Calculated properties

| Formula | Case | Theory | Spin population on the PH3 fragment from Hirshfeld analysis |
|---|---|---|---|
| gaseous LaCl3(PH3)⁻ | doublet, anion of: trichloro(phosphine)lanthanum | ωB97X-D3(BJ) | 0.14 |